Calculations on Ca3ZnMnO6 [R-3c] with DFT-r2SCAN yield a net magnetic moment of 0.00 μB/atom.
Calculations on LiCu5P2S8 [Pm] with DFT-r2SCAN yield a net magnetic moment of 0.00 μB/atom.
Calculations on the zinc molybdenum oxide ZnMo₂O₇ [P2₁] with DFT-r2SCAN yield a net magnetic moment of 0.00 μB/atom.
Calculations on the sodium platinum vanadium chloride Na₁₈PtV₅Cl₃₆ [P1̄] with DFT-HSE06 (remark: the magnetic order is undecided) yield a net magnetic moment of 0.18 μB/atom.
With DFT-r2SCAN, we obtain for Hf₈O₃₂SbZr₇ [Cmm2] a net magnetic moment of 0.00 μB/atom.
With DFT-r2SCAN, we obtain for the iron cobalt boride FeCo₂B [Pnma] a net magnetic moment of 1.39 μB/atom.
With r2SCAN+rVV10, we obtain for the molybdenum iron silicide MoFeSi [Pnma] a net magnetic moment of 0.00 μB/atom.
Calculations on ordered AgInTe₀.₅Se₁.₅ [C2] with r2SCANh yield a net magnetic moment of 0.00 μB/atom.
With DFT-r2SCAN, we obtain for Ag₈As₇GdO₃₂SiSr₇ [Cm] (remark: the magnetic order is undecided) a net magnetic moment of 0.12 μB/atom.
With DFT-r2SCAN, we obtain for the strontium lead iridium oxide Sr₉Pb₃Ir₈O₃₆ [R3] a net magnetic moment of 0.00 μB/atom.
Calculations on magnesium aluminate [Imma] with DFT-r2SCAN yield a net magnetic moment of 0.00 μB/atom.
Calculations on B₄In₂MgO₁₂Ti [R3̄] with DFT-HSE06 yield a net magnetic moment of 0.00 μB/atom.
Calculations on Ti8C7 [P-3m1] with DFT-r2SCAN (remark: the magnetic order is undecided) yield a net magnetic moment of 0.08 μB/atom.
Calculations on CsNa2P11 [P21] with DFT-r2SCAN yield a net magnetic moment of 0.00 μB/atom.
Calculations on CsHg2AuSi2Te6 [P2/c] with r2SCAN+rVV10 yield a net magnetic moment of 0.00 μB/atom.
With DFT-r2SCAN, we obtain for C₃Hf₂In₃O₂Sc₇Sr₂ [Pmm2] (remark: the magnetic order is undecided) a net magnetic moment of 0.02 μB/atom.